DFT results

crystal & system & theory & remark & O 1s binding energy relative to the average for oxygen in the defect-free film [eV] \\
\hline
low-density a-InGaZnO$_4$ (ρ = 4.75 g/cm³) & O atom (of a hydroxyl; neighbours Zn at 1.90 Å (which has 4 O), In at 2.12 Å (5 O); H at 0.992 Å; 0.99 Å from the defect) at interstitial H (charge -1; as a hydroxyl; nearest metals Zn at 2.5 Å, In at 2.7 Å, In at 2.7 Å, Ga at 2.9 Å and Ga at 3.6 Å) & LAK ΔSCF on r2SCAN geometries & a learned potential made the glass; it may ionize in a larger cell; metals trap two of the electrons, and in HSE06 such forms are almost never as stable as charge +1; without the cell's charged background, about 0.2 eV higher per unit of positive charge & 0.74 \\